First-principles data

- C34H24O2 (C2/c): r²SCAN+D3(BJ) formation energy -0.07 eV per atom
- orthorhombic NiLaCd2 (Cmcm): PET-OMat-S (machine-learned potential) formation energy -0.35 eV per atom
- tetragonal Sn2Mn2Sc (I4/mmm): GGA-PBEsol (remark: not the ground state) formation energy -0.04 eV per atom
- tetragonal WHfN (P4/nmm): BEEF-vdW formation energy -1.06 eV per atom
- orthorhombic Cu3Pt2Ir (Pmmm): OFR2 formation energy -0.02 eV per atom
- tetragonal WZr2Si2 (P4/mbm): r²SCAN+SOC formation energy -0.78 eV per atom
- rhombohedral Nb2LiKSe6 (R3): r²SCAN formation energy -1.04 eV per atom
- Ag2NiSnS4 (I-4): optB88-vdW (remark: doubtful: it includes the strain energy of another functional's geometry) formation energy -0.32 eV per atom